1. α-cristobalite SiO2(101) with 4.9 single silanols per nm², C atom (bonded to H, 2 C and Al; one of 3 alike) of intact adsorbed Al(iPr)3, coverage 0.61 per nm²: PBEsol ΔSCF on r2SCAN+rVV10 geometries (remark: its lab check passed, but had no case like this) C 1s core-level binding energy (CLBE, from the surface's pre-adsorption vacuum level, aligned to one measured peak) 288.61 eV